Calculated properties

TiCo8Se18 [R-3m]
functional: r2SCAN+rVV10
magnetic moment: 0.0 μ_B/atom

Ga3AsS3 [Pc]
functional: HSE06 hybrid DFT
calculated minimum direct band gap: 2.72 eV
calculated E_gap with SO coupling: 2.71 eV

GaHoBa2Se5 [Cmc21]
functional: DD-r2SCANH
remark: 4f levels left out
calculated E_g: 2.4 eV

Cs2NaAcH6 [Fm-3m]
functional: r2SCAN meta-GGA
magnetic moment: 0.0 μ_B/atom

pentalithium aluminate (Li5AlO4) [Pmmn]
functional: DD-r2SCANH
minimum direct energy gap less the fundamental gap with the dielectric-dependent hybrid DD-r²SCANH: 0.03 eV

Al4GaRu4Ge [Pmma]
functional: r2SCAN meta-GGA
V/N: 14 Å³/atom

Sc3CsO5 [Pnma]
functional: r2SCAN+rVV10
G: 50 GPa
modulus of elasticity: 130 GPa

NbZn4Li3S8 [P-4], (110) surface plane
functional: r2SCAN meta-GGA
ionisation energy: 5.8 eV

Ti4N5H [I4], (130) surface plane
functional: r2SCAN meta-GGA
electron work function: 3.4 eV

Al4PtBaSi2 [P4/mmm]
functional: r2SCAN meta-GGA
G: 62 GPa
modulus of elasticity: 153 GPa

Pd3Nb [P63/mmc]
functional: r2SCAN meta-GGA
formation energy per atom: -0.4 eV atom⁻¹

IrAl3 [P63/mmc]
functional: r2SCAN meta-GGA
V/N: 15 Å³/atom

Nb4Hf3Sr2Ba2O15 [P4/mmm], metal: Ba
functional: r2SCAN meta-GGA
lower limit of the electrochemical stability window vs. Ba: 0.83 V
Ba capacity of the first reduction step: 44 mAh/g
upper limit of the electrochemical stability window vs. Ba: 1.31 V
theoretical Ba capacity of the first oxidation plateau: 44 mAh/g

Li16Zn8Ge8O33 [P1]
functional: r2SCAN meta-GGA
G: 42 GPa
modulus of elasticity: 109 GPa

Hg2SO3F4 [P21/c]
functional: HSE06+D3
V/N: 14 Å³/atom

Pb2Sc3N2 [R-3m]
functional: r2SCAN+rVV10
V/N: 18 Å³/atom

Ti26La4N39 [P-1]
functional: r2SCAN meta-GGA
G: 83 GPa
modulus of elasticity: 214 GPa

PtCu6O8 [Immm], (101) surface plane
functional: r2SCAN meta-GGA
surface energy per unit area: 1.1 J/m^2

NiAs-type SnPt [P63/mmc], (10-10) surface plane
functional: r2SCAN meta-GGA
surface energy per unit area: 1.0 J/m^2

W4YCaBa4N12 [Cmmm]
functional: r2SCAN meta-GGA
ρ: 7.85 g/cm^3
energy of cohesion: 5.80 eV atom⁻¹
DOS(E_F): 0.088 per eV per atom

Hf12Cs2N15 [C2/m]
functional: r2SCAN meta-GGA
ρ: 10.55 g/cm^3
energy relative to competing phases: 30 meV atom⁻¹
energy of cohesion: 6.88 eV atom⁻¹
DOS(E_F): 0.12 per eV per atom

Ac3Co2Ni4B6C3 [I4/mmm], (118) surface, no spin
functional: GGA-PBEsol
surface energy per unit area: 1.5 J/m^2

ordered Sn0.25Ge0.5Si0.25 [Cmcm]
functional: r2SCAN meta-GGA
calculated E_g: 0.0 eV

GdBi17Te17Se18S [P1]
functional: r2SCAN+rVV10
formation energy per atom: -0.4 eV atom⁻¹